CaScMn2Ge2 [P-3m1], spins 120° spiral by PBEsol → magnetic moment 0.00 μB/atom
Ba3O9RuTiZr [Amm2] by PBEsol → magnetic moment 0.11 μB/atom
Fe3Sn4 [C2/m], at p = 4.5 GPa by r2SCAN → magnetic moment 0.00 μB/atom
AlCr [Pm-3m] by r2SCAN (remark: not the ground state) → magnetic moment 1.44 μB/atom
D03-ordered AlFe3, -0.75% uniaxial strain parallel to [110] by MS-B86bl (remark: doubtful: the cells may differ in a second way, such as a distortion that only some of them made, so their differences needn't come from the stated change) → magnetic moment 1.72 μB/atom [observed: unstrained AlFe3 (Fm-3m): saturation moment per atom 1.3 μB]
Fe3O5Sr2 [Cmmm], same cell size and shape as Sr2Cu3O5 by PBEsol → magnetic moment 0.94 μB/atom
L12 Fe3Ge, -2% uniaxial strain parallel to [001] by r2SCAN → magnetic moment 1.96 μB/atom [observed: unstrained Fe3Ge (cubic, Pm-3m): saturation moment per atom 1.65 μB]
CoNi [Pm-3m] by SCAN → magnetic moment 1.30 μB/atom [observed: CoNi (Fm-3m): saturation moment per atom 1.2 μB (extrapolated to 0 K and infinite field, magnetic induction)]